First-principles data

Sb in place of one Si atom 4.6 Å below the Si/Ti-terminated C54-TiSi2(131) surface, axes a < b < c by rev-vdW-DF2 (remark: this method missed its lab check on pure metals) → substitution energy of Sb for Si (Sb referenced to gas-phase SbH3 minus 3/2 H2, Si to solid Si) -0.41 eV